Calculated properties

r2SCAN+SOC predicts that Ge replacing Si in Nb2TiSi2 (P4/mbm, tetragonal) (1 in 12) has a DOS near EF (about ±0.4 eV) of 0.334 states/eV per atom.
SCAN+rVV10 gives Ta replacing Cm in CmO2 (Fm-3m, cubic) (1 in 8) (remark: doubtful) a DOS near EF (about ±0.4 eV) of 0.482 states/eV per atom and a spin polarization ratio near the Fermi energy of 100 %.
DFT-HSE06 predicts that Co replacing Cu (4-fold site) in Cu3MgCa2As4 (C222, orthorhombic) (1 in 9) has a DOS near EF (about ±0.4 eV) of 0.090 states/eV per atom, a spin polarization ratio near the Fermi energy of -6.55 %, a total magnetization of the cell of 1.984 μ_B and a highest spin moment of any atom of 1.907 μ_B.
DFT-PBEsol gives Hf replacing Ca in Ga2Pt2CaBa (P-3m1, trigonal) (1 in 4) a DOS near EF (about ±0.4 eV) of 0.616 states/eV per atom.
r2SCAN-L predicts that a neutral vanadium vacancy (site 1 of 3) in FeMoV6 (P4/mmm, tetragonal) (32-atom cell) has a DOS near EF (about ±0.4 eV) of 1.044 states/eV per atom.
rev-vdW-DF2 predicts that Nb replacing Ru in CsCl-type AlRu (1 in 16) has a DOS near EF (about ±0.4 eV) of 0.612 states/eV per atom.
DFT-HSE06 gives Ta replacing Zr in Ga5IrZr (P4/mmm, tetragonal) (1 in 4) a DOS near EF (about ±0.4 eV) of 0.319 states/eV per atom.
optB88-vdW predicts that InBSb2 (P3m1, trigonal) has a DOS near EF (about ±0.4 eV) of 0.261 states/eV per atom.
DFT-HSE06 gives Ti4P3 (I-43d, cubic) a DOS near EF (about ±0.4 eV) of 0.525 states/eV per atom.
EV93 predicts that Ir2LaGe2 (P4/nmm, tetragonal) has a DOS near EF (about ±0.4 eV) of 0.523 states/eV per atom.
DFT-HSE06 predicts that Fe replacing Co in Co2MgP2 (I4/mmm, tetragonal) (1 in 10) has a DOS near EF (about ±0.4 eV) of 0.324 states/eV per atom.
DFT (LDA) gives Ru replacing Ge in L12 Ni3Ge (1 in 8) a DOS near EF (about ±0.4 eV) of 0.908 states/eV per atom, a spin polarization ratio near the Fermi energy of -1.98 %, a total magnetization of the cell of 1.717 μ_B and a highest spin moment of any atom of 0.639 μ_B.